Simulation summary

When gaseous MoCl3(NEt2)⁻ (quartet, anion of: trichloro(diethylamido)molybdenum) is calculated with ωB97X-D3(BJ), the Hirshfeld charge on the Mo atom is 0.46 e, the least positive Hirshfeld charge on one Cl atom is -0.40 e, the most positive Hirshfeld charge on one Cl atom is -0.38 e, the Hirshfeld charge on the diethylamido ligand is -0.29 e, the Hirshfeld spin population on the Mo atom is 2.52 and the lowest Hirshfeld spin population on one Cl atom is 0.11.

When gaseous MoO2I⁻ (triplet, anion of: iododioxomolybdenum) is calculated with ωB97X-D3(BJ), the Hirshfeld charge on the Mo atom is 0.45 e, the Hirshfeld charge on each O atom is -0.52 e, the Hirshfeld charge on the I atom is -0.42 e, the Hirshfeld spin population on the Mo atom is 1.78, the Hirshfeld spin population on each O atom is 0.05 and the Hirshfeld spin population on the I atom is 0.11.

When gaseous Mo(NtBu)Br⁻ (triplet, anion of: bromo(tert-butylimido)molybdenum) is calculated with ωB97X-D3(BJ), the Hirshfeld charge on the Mo atom is -0.06 e, the Hirshfeld charge on the tert-butylimido ligand is -0.48 e, the Hirshfeld charge on the Br atom is -0.46 e, the Hirshfeld spin population on the Mo atom is 2.13, the Hirshfeld spin population on the tert-butylimido ligand is -0.14 and the Hirshfeld spin population on the Br atom is 0.01.

When gaseous MoCl6⁻ (doublet, anion of: molybdenum hexachloride) is calculated with ωB97X-D3(BJ), the Hirshfeld charge on the Mo atom is 0.61 e, the least positive Hirshfeld charge on one Cl atom is -0.29 e, the most positive Hirshfeld charge on one Cl atom is -0.26 e, the Hirshfeld spin population on the Mo atom is 0.80, the lowest Hirshfeld spin population on one Cl atom is 0.02 and the highest Hirshfeld spin population on one Cl atom is 0.05.

When gaseous MoCpF2⁺ (triplet, cation of: (cyclopentadienyl)difluoromolybdenum) is calculated with ωB97X-D3(BJ) (remark: a ground state's spin is unsure), the Hirshfeld charge on the Mo atom is 0.93 e, the Hirshfeld charge on the cyclopentadienyl ligand is 0.47 e, the Hirshfeld charge on each F atom is -0.20 e, the Hirshfeld spin population on the Mo atom is 1.72, the Hirshfeld spin population on the cyclopentadienyl ligand is 0.10 and the Hirshfeld spin population on each F atom is 0.09.

We ran ωB97X-D3(BJ) on gaseous MoF5(OH) (name: pentafluoro(hydroxo)molybdenum) and found that its Hirshfeld charge on the Mo atom is 1.12 e, its least positive Hirshfeld charge on one F atom is -0.23 e, its most positive Hirshfeld charge on one F atom is -0.21 e and its Hirshfeld charge on the hydroxo ligand is -0.05 e.

When gaseous Mo(OEt) (name: ethoxomolybdenum) is calculated with ωB97X-D3(BJ), the Hirshfeld charge on the Mo atom is 0.28 e, the Hirshfeld charge on the ethoxo ligand is -0.28 e, the Hirshfeld spin population on the Mo atom is 4.81 and the Hirshfeld spin population on the ethoxo ligand is 0.19.

We ran ωB97X-D3(BJ) on gaseous MoOI2 (name: diiodooxomolybdenum) and found that its Hirshfeld charge on the Mo atom is 0.60 e, its Hirshfeld charge on the O atom is -0.28 e, its Hirshfeld charge on each I atom is -0.16 e, its Hirshfeld spin population on the Mo atom is 1.84, its Hirshfeld spin population on the O atom is -0.06 and its Hirshfeld spin population on each I atom is 0.11.

We ran ωB97X-D3(BJ) on gaseous MoH(CO)2⁺ (triplet, cation of: dicarbonylhydridomolybdenum) (remark: a ground state's spin is unsure) and found that its Hirshfeld charge on the Mo atom is 0.83 e, its Hirshfeld charge on the H atom is -0.04 e, its Hirshfeld charge on each carbonyl ligand is 0.11 e, its Hirshfeld spin population on the Mo atom is 1.75, its Hirshfeld spin population on the H atom is 0.03 and its Hirshfeld spin population on each carbonyl ligand is 0.11.

We ran ωB97X-D3(BJ) on gaseous MoCl5(NHMe)⁻ (doublet, anion of: pentachloro(methylamido)molybdenum) and found that its Hirshfeld charge on the Mo atom is 0.63 e, its least positive Hirshfeld charge on one Cl atom is -0.37 e, its most positive Hirshfeld charge on one Cl atom is -0.27 e, its Hirshfeld charge on the methylamido ligand is -0.11 e, its Hirshfeld spin population on the Mo atom is 0.90 and its lowest Hirshfeld spin population on one Cl atom is 0.00.

When gaseous MoCl5(OH)⁻ (doublet, anion of: pentachloro(hydroxo)molybdenum) is calculated with ωB97X-D3(BJ), the Hirshfeld charge on the Mo atom is 0.65 e, the least positive Hirshfeld charge on one Cl atom is -0.38 e, the most positive Hirshfeld charge on one Cl atom is -0.24 e, the Hirshfeld charge on the hydroxo ligand is -0.13 e, the Hirshfeld spin population on the Mo atom is 0.82 and the lowest Hirshfeld spin population on one Cl atom is -0.01.

We ran ωB97X-D3(BJ) on gaseous MoF3⁻ (quintet, anion of: molybdenum trifluoride) (remark: a ground state's spin is unsure) and found that its Hirshfeld charge on the Mo atom is 0.30 e, its Hirshfeld charge on each F atom is -0.43 e, its Hirshfeld spin population on the Mo atom is 3.67 and its Hirshfeld spin population on each F atom is 0.12.

We ran ωB97X-D3(BJ) on gaseous MoF3(NH2) (name: amidotrifluoromolybdenum) and found that its Hirshfeld charge on the Mo atom is 0.91 e, its least positive Hirshfeld charge on one F atom is -0.28 e, its most positive Hirshfeld charge on one F atom is -0.27 e, its Hirshfeld charge on the amido ligand is -0.09 e, its Hirshfeld spin population on the Mo atom is 1.63 and its lowest Hirshfeld spin population on one F atom is 0.07.

When gaseous Mo(NtBu)(NH2) (name: amido(tert-butylimido)molybdenum) is calculated with ωB97X-D3(BJ), the Hirshfeld charge on the Mo atom is 0.47 e, the Hirshfeld charge on the tert-butylimido ligand is -0.25 e, the Hirshfeld charge on the amido ligand is -0.22 e, the Hirshfeld spin population on the Mo atom is 2.98, the Hirshfeld spin population on the tert-butylimido ligand is -0.04 and the Hirshfeld spin population on the amido ligand is 0.07.

We ran ωB97X-D3(BJ) on gaseous Mo(NMe2)4⁻ (doublet, anion of: tetrakis(dimethylamido)molybdenum) (remark: the ion is at best metastable) and found that its Hirshfeld charge on the Mo atom is 0.57 e, its Hirshfeld charge on each dimethylamido ligand is -0.39 e, its Hirshfeld spin population on the Mo atom is 0.72 and its Hirshfeld spin population on each dimethylamido ligand is 0.07.

When gaseous MoCp2Br2⁻ (doublet, in loosely held pieces, anion of: dibromobis(cyclopentadienyl)molybdenum) is calculated with ωB97X-D3(BJ), the Hirshfeld charge on the Mo atom is 0.47 e, the least positive Hirshfeld charge on one Br atom is -0.73 e, the most positive Hirshfeld charge on one Br atom is -0.33 e, the Hirshfeld spin population on the Mo atom is 0.76, the lowest Hirshfeld spin population on one Br atom is 0.00 and the highest Hirshfeld spin population on one Br atom is 0.08.

We ran ωB97X-D3(BJ) on gaseous Mo(NCMe)2⁻ (quartet, anion of: bis(acetonitrile)molybdenum) and found that its Hirshfeld charge on the Mo atom is 0.18 e, its Hirshfeld charge on each acetonitrile ligand is -0.59 e, its Hirshfeld spin population on the Mo atom is 4.12 and its Hirshfeld spin population on each acetonitrile ligand is -0.56.

When gaseous MoCl3(PMe3)2⁻ (triplet, anion of: trichlorobis(trimethylphosphine)molybdenum) is calculated with ωB97X-D3(BJ), the Hirshfeld charge on the Mo atom is 0.22 e, the least positive Hirshfeld charge on one Cl atom is -0.45 e, the most positive Hirshfeld charge on one Cl atom is -0.37 e, the least positive Hirshfeld charge on one trimethylphosphine ligand is -0.04 e, the most positive Hirshfeld charge on one trimethylphosphine ligand is 0.02 e and the Hirshfeld spin population on the Mo atom is 1.59.

When gaseous Mo(CO)3(PMe3)⁺ (doublet, cation of: tricarbonyl(trimethylphosphine)molybdenum) is calculated with ωB97X-D3(BJ), the Hirshfeld charge on the Mo atom is 0.47 e, the least positive Hirshfeld charge on one carbonyl ligand is 0.01 e, the most positive Hirshfeld charge on one carbonyl ligand is 0.04 e, the Hirshfeld charge on the trimethylphosphine ligand is 0.47 e, the Hirshfeld spin population on the Mo atom is 0.78 and the lowest Hirshfeld spin population on one carbonyl ligand is -0.01.

We ran ωB97X-D3(BJ) on gaseous MoMeCl (name: chloro(methyl)molybdenum) and found that its Hirshfeld charge on the Mo atom is 0.47 e, its Hirshfeld charge on the methyl ligand is -0.18 e, its Hirshfeld charge on the Cl atom is -0.28 e, its Hirshfeld spin population on the Mo atom is 3.79, its Hirshfeld spin population on the methyl ligand is 0.08 and its Hirshfeld spin population on the Cl atom is 0.13.